At the RPBE//rev-vdW-DF2 level, MoF$_{6}$* + SiH$_{3}$* → MoF$_{5}$* + SiH$_{3}$F* on Mo/Si-terminated t-MoSi$_{2}$(110) (remark: only an estimate, as no saddle converged) shows an energy barrier measured from the isolated adsorbed reactants of 0.63 eV.

According to HSE, a N self-interstitial complexed with a Ge substitutional on Al ($\mathrm{N_{i}}$–$\mathrm{Ge_{Al}}$) in AlN (charge -1, spin 1/2, about Cs symmetry, nucleus: N with 3 Al at 1.87 to 1.89 Å and 1 Ge at 1.96 Å, 1.96 Å from the atom with the most spin, mean of 2 alike) (remark: this charge is never the stable one) has an isotropic ¹⁴N hfcc of 51.2 MHz, a ¹⁴N anisotropic hyperfine constant b (A∥ = a + 2b) of 5.99 MHz, a C$_{Q}$(¹⁴N) of 1.37 MHz, a η$_{Q}$ of 0.31, a Voronoi spin population of the atom of 0.127 electrons and a l = 0 projected spin population in the atom's PAW sphere of 0.017 electrons.

At the optB88-vdW//rev-vdW-DF2 level, atomic H coadsorbed with a pre-existing O adlayer (13.7 atoms nm⁻²) on Si-terminated NbSi$_{2}$(10$\bar{1}$2) (A = 1.53 nm²) (remark: the same calculation in rev-vdW-DF2 missed its lab check on clean surfaces; the surface itself rearranges; the layer rearranges into a lower form than its reference; may include a further rebuilding of the surface) shows a formation energy relative to H$_{2}$(g) of -0.29 eV and a shift in adsorption energy vs. the clean surface (positive if weaker) of 0.13 eV.

According to HSE06 on r²SCAN+rVV10 geometries, Ti-doped 2H-MoSe$_{2}$ (P63/mmc) with 4.17% of Mo sites substituted (6.7×10²⁰ cm⁻³) (bulk layered compound, periodic impurities in the neutral charge state, lattice vectors from r2SCAN+rVV10 before doping, SOC off) (remark: not checked against measurements; its carriers are neither clearly free nor bound) has a ΔE of the lowest split CBM level (doped minus undoped) of 0.006 eV, a lowest-sublevel spectral weight of the split conduction band minimum (CBM) of 46 %, a doping-induced shift of the second-lowest level of the split conduction band edge of 0.084 eV and a spectral weight of the second-lowest level formed by splitting of the conduction band edge E$_{c}$ of 44 %.

According to r²SCAN on HSE06 geometries, a Nb substitutional on Al ($\mathrm{Nb_{Al}}$) in alpha-Al$_{2}$O$_{3}$ (space group R$\bar{3}$c, no. 167) (charge 0, spin 1, about C3 symmetry, nucleus: Nb with 6 O at 2.04 to 2.13 Å, part of the defect and with the most spin) (remark: not checked against measurements) has a ⁹³Nb quadrupole coupling constant e²Qq/h of -119 MHz.

According to r²SCAN, cubic BN (F-43m) containing 5.3×10²¹ cm⁻³ substitutional C on B sites (6.25% site fraction) (periodic doping, neutral charge state, lattice vectors held at pristine r2SCAN values, 3m symmetry at the dopant, SOC off) (remark: not checked against measurements) has a net magnetic moment per dopant of 1 Bohr magnetons, a spin magnetic moment at the C site of 0.45 Bohr magnetons and a mag. moment on the atoms bonded to C of 0.12 Bohr magnetons.

According to r²SCAN, an Ag substitutional on C ($\mathrm{Ag_{C}}$) in HfC (space group Fm$\bar{3}$m, no. 225) has a Bader charge on Ag of -0.87 e, an Ag site moment, m(Ag) of 0 Bohr magnetons, an Ω$_{rel}$ of 16.0 Å3, a nearest Ag–Hf separation of 2.57 Å and a nearest Ag–C separation of 3.28 Å.

At the HSE06 band edges on the r²SCAN+rVV10 line-up level, a shorted capacitor of polar (Pca21) Hf0.5Zr0.5O2 (111) between Pt(111) electrodes (6 cation planes thick, ordered alloy, fcc Pt strained to fit the film, abrupt single-domain model, polarization counted from cubic fluorite, with Nb in place of all the outermost cations and 1/2 O added for each outermost cation at its top interface, polarized toward the top interface) (remark: this method missed its lab check; an electrode reconstructed; rough, as the potential in the film isn't linear; the film became distorted at an interface) shows an n-type Schottky barrier with polarisation pointing away from the interface of 2.91 eV, an n-type SBH (polarization into the interface) of 2.38 eV, a depth of the valence-band maximum below the electrode Fermi level (P away from the interface) of 2.89 eV and a Φ$_{p}$ (P pointing toward the interface) of 3.41 eV.